{"formula": "KSrHgSb", "sg": "F-43m", "xc": "r²SCAN", "remark": "without LO-TO splitting", "highest Γ-point phonon frequency [cm-1]": 137}
{"formula": "LaInF6", "sg": "Fm-3m, No. 225", "xc": "GGA-PBEsol", "remark": "without LO-TO splitting", "highest Γ-point phonon frequency [cm-1]": 584}
{"formula": "La4S2TeSeH4", "sg": "C2/m, No. 12", "case": "+1.5% biaxial strain in the (010) plane, other dimensions held", "xc": "GGA-PBEsol", "remark": "without LO-TO splitting", "highest Γ-point phonon frequency [cm-1]": 1040}
{"formula": "La4Si3GeO14", "sg": "Pm, No. 6", "case": "on the lattice of Y4Si3GeO14", "xc": "GGA-PBEsol", "remark": "without LO-TO splitting", "highest Γ-point phonon frequency [cm-1]": 1049}
{"formula": "VMoC2", "sg": "R3m, No. 160", "xc": "HSE", "remark": "without LO-TO splitting", "highest Γ-point phonon frequency [cm-1]": 766}
{"formula": "Zr3AgZn2", "sg": "P4/mmm, No. 123", "xc": "r²SCAN", "remark": "doubtful: it relaxed to a cell whose proportions differ from the given one's by over 8%; without LO-TO splitting", "highest Γ-point phonon frequency [cm-1]": 186}
{"formula": "ScFe", "sg": "Pm-3m", "xc": "r²SCAN", "remark": "without LO-TO splitting", "highest Γ-point phonon frequency [cm-1]": 213}
{"formula": "MoW3", "sg": "Immm", "case": "on the lattice of TaW3", "xc": "HSE", "remark": "without LO-TO splitting", "highest Γ-point phonon frequency [cm-1]": 253}
{"formula": "GeIBr2", "sg": "C2/m, No. 12", "case": "at 2 GPa", "xc": "r2SCAN+D3(BJ)", "remark": "without LO-TO splitting", "highest Γ-point phonon frequency [cm-1]": 326}
{"formula": "MgGe3S2Se2", "sg": "R-3m, No. 166", "xc": "r²SCAN", "remark": "without LO-TO splitting", "highest Γ-point phonon frequency [cm-1]": 270}
{"formula": "LaSF", "sg": "P4/nmm, No. 129", "xc": "r²SCAN", "remark": "without LO-TO splitting", "highest Γ-point phonon frequency [cm-1]": 340}
{"formula": "MgPb2Sn2Se5", "sg": "Imm2, No. 44", "xc": "r²SCAN", "remark": "without LO-TO splitting", "highest Γ-point phonon frequency [cm-1]": 212}
{"formula": "SnTiSSe3", "sg": "P3m1", "xc": "rVV10", "remark": "without LO-TO splitting", "highest Γ-point phonon frequency [cm-1]": 313}
{"formula": "Mo3Rh", "sg": "Pm-3n, No. 223", "xc": "GGA-PBEsol", "remark": "without LO-TO splitting", "highest Γ-point phonon frequency [cm-1]": 280}
{"formula": "L12 Pd3Sn", "sg": "Pm-3m", "case": "-1.5% biaxial strain in the (111) plane", "xc": "SG4", "remark": "without LO-TO splitting", "highest Γ-point phonon frequency [cm-1]": 226}
{"formula": "Ga3Al2N3P2", "sg": "R3m, No. 160", "case": "on the lattice of Ga3Al2N3As2", "xc": "PET-OMAD-S (machine-learned potential)", "remark": "without LO-TO splitting", "highest Γ-point phonon frequency [cm-1]": 662}